Simulation summary

| Formula | Space group | System | experimental value | Theory | E_f [eV atom⁻¹] |
|---|---|---|---|---|---|
| MgMo2O5 | Cmcm | - | - | r²SCAN | -2.15 |
| cubic vanadium aluminum germanide (V6AlGe) | Pm-3 | - | - | r²SCAN | -0.28 |
| TiCu3 | Fm-3m | no spin | - | r²SCAN | -0.07 |
| rhombohedral lanthanum tantalum oxide (La6TaO12) | R-3 | - | - | r²SCAN | -3.53 |
| MnP-type FeAs | Pnma | - | formation enthalpy = -43.51 kJ/mol (westerveldite, 298.15 K) | r²SCAN | -0.10 |
| monoclinic barium cobalt oxide (Ba2CoO4) | P21/c | - | - | r2SCAN+U | -2.26 |
| InGa7N8 | Cm | - | - | r²SCAN | -0.55 |
| BiIn3Te2 | I4/mmm | - | - | vdW-DF-cx | -0.18 |